Computed values

formula  space group  case  method  result
ordered SnS1.25Se0.75  Cm  +0.8% uniaxial deformation along [100]  PBEsol  lattice constant a 12.87 Å; lattice constant b 7.533 Å; lattice constant c 7.377 Å; density 4.930 g/cm³; mean distance to the nearest neighbour 2.610 Å; shortest distance from Sn to its first shell of neighbours 2.577 Å
Zr5CN4  R-3m  -0.8% biaxial strain in the (10-10) plane  PBEsol  lattice constant a 3.248 Å; lattice constant c 39.24 Å; density 7.336 g/cm³; mean distance to the nearest neighbour 2.269 Å; shortest distance from C to its first shell of neighbours 2.280 Å; longest distance from C to its first shell of neighbours 2.289 Å